Calculated properties

monoclinic TiZr<sub>2</sub>TaSe<sub>8</sub> in No. 12 by optB88-vdW → average DOS within approximately ±0.4 eV of the Fermi level 0.391 states/eV per atom
monoclinic SiTe<sub>2</sub> in No. 14, two-dimensional crystal, 2 layers by HSE06+D3 → cleavage energy E<sub>cl</sub> 0.17 J m⁻²
orthorhombic InGa<sub>5</sub>As<sub>3</sub>Sb<sub>3</sub> in No. 25, neutral arsenic-on-antimony antisite defect (AsSb) (site 1 of 3), 24-atom cell, from the pure elements by MS0 (remark: doubtful: it includes the strain energy of another functional's geometry) → E<sub>form</sub> -0.45 eV
cubic Fr<sub>2</sub>AgBiCl<sub>6</sub> in No. 225, neutral francium vacancy (VFr), 30-atom cell by r²SCAN+D4 → theoretical maximum gap around the Fermi energy 2.338 eV, theoretical E<sub>LUMO</sub> − E<sub>HOMO</sub> 0.000 eV
tetragonal Sr<sub>5</sub>MgIn<sub>4</sub> (110) surface in No. 123, 5.7 Å film by HSE12s → average DOS within approximately ±0.2 eV of the Fermi level 0.739 states/eV per atom
WCo4Al in P-3m1, (10-10) surface, 12.0 Å film by PBEsol → average DOS within approximately ±0.2 eV of the Fermi level 1.333 states/eV per atom, spin polarisation near the Fermi level -14.94 %, max. atomic spin moment m<sub>s</sub> 1.285 Bohr magnetons
tetragonal TiNiGe in No. 129, niobium at the titanium position (NbTi), 1 in 8 by OFR2 → average DOS within approximately ±0.4 eV of the Fermi level 0.587 states/eV per atom
triclinic Na<sub>2</sub>B<sub>2</sub>Se<sub>7</sub> in No. 2, potassium at the sodium position (KNa), 1 in 8 by r²SCAN+D3(BJ)-ATM (remark: doubtful: the cell isn't fully relaxed) → substitutional energy -0.52 eV
Ge5Si11 in Cm, neutral Si vacancy (site 3 of 11), 32-atom cell, Ge-rich by HSE06 (remark: doubtful: it includes the strain energy of another functional's geometry) → E<sub>form</sub> 3.14 eV
BaGeAs in P-6m2 by r²SCAN → ΔE<sub>f</sub> -0.74 eV per atom
monoclinic KMnCl<sub>3</sub> in No. 11, neutral interstitial manganese (Mn<sub>i</sub>), 30-atom cell, from the pure elements by PBEsol (remark: not the ground state) → E<sub>form</sub> 2.93 eV
CrPd<sub>2</sub>O<sub>6</sub>, neutral chromium-on-palladium antisite defect (CrPd) in a sheet, 27-atom cell by HSE06 → theoretical E<sub>LUMO</sub> − E<sub>HOMO</sub> 1.776 eV, M<sub>tot</sub> per cell 8 Bohr magnetons, max. atomic spin moment m<sub>s</sub> 1.861 Bohr magnetons